Computed values

compound	symmetry	system	functional	remark	result
α-cristobalite silicon(IV) oxide	P4_12_12	Nb_Si, 25% Nb substitution	TASK	-	total magnetic moment per cell 0.998 μB; highest spin moment of any atom 0.720 μB
TaIrCoAl	R3m	neutral Co-on-Ir antisite, 32-atom cell	r²SCAN	-	total magnetic moment per cell 0.000 μB; highest spin moment of any atom 1.654 μB
BeCd3Te4	I-42m	Au substituting for Cd (site 1 of 2), 1 in 15	r2SCANh	doubtful	total magnetic moment per cell 1 μB
In5AlP5Sb	P3m1	neutral In_P (site 2 of 5), cell size N_atoms = 48	GGA-PBEsol	-	total magnetic moment per cell 0.066 μB; highest spin moment of any atom 0.013 μB
CuInTe2	I-42d	W substituting for In, 1 in 8	GGA-PBEsol	-	total magnetic moment per cell 1.002 μB; highest spin moment of any atom 0.648 μB
In5Ga2AlN8	P3m1	neutral Ga vacancy (site 2 of 2), 48-atom cell	LDA	doubtful: the moment doesn't fit the electron count, so bands are partly filled on this k-mesh	total magnetic moment per cell 2.873 μB; highest spin moment of any atom 0.463 μB
In7PAs4Sb2	R3m	neutral As_In (site 3 of 7), cell size N_atoms = 42	r²SCAN	-	total magnetic moment per cell 0.000 μB; highest spin moment of any atom 0.000 μB
LiLa2RuO6	C2/m	Re substituting for Ru, 1 in 4	PBEsol+SOC	not the ground state	total magnetic moment per cell 7.005 μB; highest spin moment of any atom 1.644 μB; largest orbital moment magnitude on any atom 0.145 μB